Computed values

Calculations on a neutral Cu vacancy in CaPt3Cu2 (P6/mmm) (36-atom cell) with r²SCAN+D3(BJ) yield a density of states within about 0.4 eV of the Fermi level of 0.550 states/eV per atom.

With DFT-r2SCAN, we obtain for Sc5Sb2P2Se (C2/m) a density of states within about 0.4 eV of the Fermi level of 0.257 states/eV per atom and an energy of mixing from Sc5Sb4Se and Sc5P4Se in the I4/m structure of 51.26 meV/atom.

With DFT-r2SCAN, we obtain for Y2CuSe (R-3m) a density of states within about 0.4 eV of the Fermi level of 0.697 states/eV per atom.

Calculations on a neutral Pd vacancy in ZrCo4Pd (F-43m) (24-atom cell) with DFT-r2SCAN yield a density of states within about 0.4 eV of the Fermi level of 0.904 states/eV per atom, a spin polarisation near the Fermi level of -60.94 %, a net spin moment of the cell of 24.14 μB and a largest spin moment on one atom of 1.828 μB.

Calculations on Mg3Y3Ir2Zn (P31m) with DFT-PBEsol yield a density of states within about 0.4 eV of the Fermi level of 0.633 states/eV per atom.

With DFT (LDA), we obtain for a neutral La vacancy in LaAuCu4 (F-43m) (24-atom cell) a density of states within about 0.4 eV of the Fermi level of 0.457 states/eV per atom.

With DFT-PBEsol, we obtain for a neutral scandium monovacancy (next to 2 Sc, 4 Si and 8 Zn) in Sc2Zn3Si (Fmmm) (periodic cell with 36 atoms) a density of states within about 0.4 eV of the Fermi level of 0.530 states/eV per atom.

With DFT-HSE06, we obtain for S substituting for O in K2NbRuO6 (Fm-3m) (1 in 24) (remark: doubtful: the cells may differ in a second way, such as a distortion that only some of them made, so their differences needn't come from the stated change) a density of states within about 0.4 eV of the Fermi level of 0.229 states/eV per atom.

With DFT-PBEsol, we obtain for niobium on the tantalum site (site 2 of 2) in Ta3W4Mo (P4/mmm) (1 out of 12) a density of states within about 0.4 eV of the Fermi level of 0.526 states/eV per atom.

With DFT-HSE06, we obtain for Ir substituting for Hf in Co2HfSi2 (I4/mmm) (1 in 5) a density of states within about 0.4 eV of the Fermi level of 0.321 states/eV per atom.

With DFT-PBEsol, we obtain for CsUCuS3 (Cmcm) a density of states within about 0.4 eV of the Fermi level of 0.966 states/eV per atom, a spin polarisation near the Fermi level of 96.79 % and a largest spin moment on one atom of 1.766 μB.

With optPBE-vdW, we obtain for a neutral barium monovacancy in Ba3SnN (P63/mmc) (periodic cell with 30 atoms) a density of states within about 0.4 eV of the Fermi level of 0.946 states/eV per atom.

Calculations on iodine on the selenium site (site 2 of 4) in Ta2WSe4Te2 (P3m1) (1 out of 16) with rVV10 (remark: doubtful: the cells may differ in a second way, such as a distortion that only some of them made, so their differences needn't come from the stated change) yield a density of states within about 0.4 eV of the Fermi level of 0.487 states/eV per atom.

Calculations on a neutral magnesium monovacancy (next to 2 Al, 8 Mg and 2 Zn) in Mg6ZnAl (C2/m) (periodic cell with 32 atoms) with DFT-PBEsol yield a density of states within about 0.4 eV of the Fermi level of 0.403 states/eV per atom.

Calculations on Mg substituting for W in WRh3 (P63/mmc) (1 in 6) with DFT-r2SCAN yield a density of states within about 0.4 eV of the Fermi level of 0.678 states/eV per atom.

With DFT (LDA), we obtain for gold on the platinum site (site 3 of 4) in MnFe4Pt4Ni (P4mm) (with 25% gold) (remark: not the ground state) a density of states within about 0.4 eV of the Fermi level of 1.064 states/eV per atom, a spin polarisation near the Fermi level of -23.27 %, a net spin moment of the cell of 15.31 μB and a largest spin moment on one atom of 2.855 μB.

Calculations on a neutral platinum monovacancy in Ca2PtAu (Fm-3m) (periodic cell with 32 atoms) with HSE12s yield a density of states within about 0.4 eV of the Fermi level of 0.409 states/eV per atom.

Calculations on iron on the cobalt site (next to 9 Co and 3 Cu) in Co4Ag5Cu3 (P3m1) (with 25% iron) with OFR2 yield a density of states within about 0.4 eV of the Fermi level of 0.657 states/eV per atom, a spin polarisation near the Fermi level of -54.36 %, a net spin moment of the cell of 8.003 μB and a largest spin moment on one atom of 2.720 μB.

Calculations on gold on the niobium site in Nb3Te4 (P63/m) (1 out of 12) with rev-vdW-DF2 yield a density of states within about 0.4 eV of the Fermi level of 0.458 states/eV per atom.

With DFT-HSE06, we obtain for TiV2Sn (P42/mmc) (remark: doubtful: the cells may differ in a second way, such as a distortion that only some of them made, so their differences needn't come from the stated change) a density of states within about 0.4 eV of the Fermi level of 0.770 states/eV per atom.

With DFT-PBEsol, we obtain for zinc on the iron site in TaFePt2 (P4/mmm) (1 out of 8) a density of states within about 0.4 eV of the Fermi level of 0.577 states/eV per atom, a spin polarisation near the Fermi level of -27.23 %, a net spin moment of the cell of 3.54 μB and a largest spin moment on one atom of 1.149 μB.

With rev-vdW-DF2, we obtain for 4Hc-TaSe2 (P63mc) a density of states within about 0.4 eV of the Fermi level of 0.672 states/eV per atom.

Calculations on Zr2V3Ir (R-3m) with BEEF-vdW yield a density of states within about 0.4 eV of the Fermi level of 0.942 states/eV per atom.

With DFT-HSE06, we obtain for Co6Al5Ge (Cmmm) a density of states within about 0.4 eV of the Fermi level of 0.298 states/eV per atom, a spin polarisation near the Fermi level of 5.67 % and a largest spin moment on one atom of 0.862 μB.